{"compound": "Zn4GeSiO8", "space_group": "I-4, #82", "system": "uniaxial strain ε = +1% along [110]", "method": "PBEsol+D3", "remark": "doubtful", "hole effective mass m_h* harmonically averaged over directions [m₀]": 3.140}
{"compound": "TaBiBa2O6", "space_group": "Amm2, #38", "method": "DFT (PBEsol)", "remark": "doubtful", "hole effective mass m_h* harmonically averaged over directions [m₀]": 0.203}
{"compound": "KScO2", "space_group": "I41/amd", "method": "r2SCAN meta-GGA", "conduction-band effective mass [m₀]": 0.84}
{"compound": "Cs2NaAgF6", "space_group": "Fm-3m", "method": "PBE+D4", "enthalpy of formation [eV/atom]": -2.1}
{"compound": "MoW3O12", "space_group": "P4, #75", "system": "-1% (001) biaxial strain", "method": "DFT (PBE)", "calculated band gap E_g [eV]": 0.7}
{"compound": "AgNiCu2", "space_group": "Cm", "method": "SevenNet-0 (machine-learned potential)", "G_Hill [GPa]": 31.00, "E_VRH [GPa]": 86.35, "VRH Poisson's ratio": 0.393, "longitudinal sound velocity v_l (polycrystalline) [km s⁻¹]": 4.345, "speed of sound (shear waves, polycrystal) [km s⁻¹]": 1.827, "elastic Debye temperature θ_D [K]": 260.8}
{"compound": "Hf4SSe7", "space_group": "P3m1, #156", "method": "rev-vdW-DF2", "conduction-band effective mass [m₀]": 0.43}
{"compound": "γ-copper monobromide", "system": "+1% (111) biaxial strain", "method": "r2SCAN meta-GGA", "hole effective mass m_h* harmonically averaged over directions [m₀]": 0.644, "ΔE vs. the undeformed cell [meV per atom]": 0.878, "avg. in-plane stress (+ = tension) [GPa]": 0.687, "experiment": "unstrained CuBr (F-43m): hole mass 1.4 m_e"}
{"compound": "Co6MoW", "space_group": "P-6m2, #187", "method": "TPSS", "net magnetization [Bohr magnetons per atom]": 0.2}
{"compound": "WSbBi", "space_group": "Pmn21, #31", "method": "DFT (PBEsol)", "density of states N(E) averaged over approximately E_F ± 0.2 eV [states/eV per atom]": 0.527}
{"compound": "NiCo2Fe3", "space_group": "P-3m1, #164", "method": "MACE-MPA-0 (machine-learned potential)", "V/N [A^3/atom]": 12}
{"compound": "SnGe", "space_group": "F-43m", "method": "GFN1-xTB (tight binding)", "V/N [A^3/atom]": 28}
{"compound": "In4Ga3P5As2", "space_group": "R3m", "method": "PET-OMAD-S (machine-learned potential)", "remark": "without LO-TO splitting", "top zone-centre optical mode [1/cm]": 351}
{"compound": "SnCoAu2", "space_group": "Fm-3m, #225", "system": "at the lattice parameters of Au2PdSn", "method": "DFT (PBEsol)", "density of states N(E) averaged over approximately E_F ± 0.2 eV [states/eV per atom]": 1.204, "Fermi-surface average of v_F [10⁵ m/s]": 2.421, "spin polarization ratio near the Fermi energy [%]": -68.14, "maximum spin magnetic moment on a single atom [Bohr magnetons]": 1.561}
{"compound": "Ag3LiNi2H4", "space_group": "C2, #5", "system": "at the lattice parameters of Pt2LiAg3H4", "method": "DFT (PBEsol)", "density of states N(E) averaged over approximately E_F ± 0.2 eV [states/eV per atom]": 0.232}
{"compound": "Ga4In2P3As3", "space_group": "P3m1, #156", "method": "PET-OMat-S (machine-learned potential)", "min. optical phonon freq. at Γ (imag. as negative) [1/cm]": 31.39}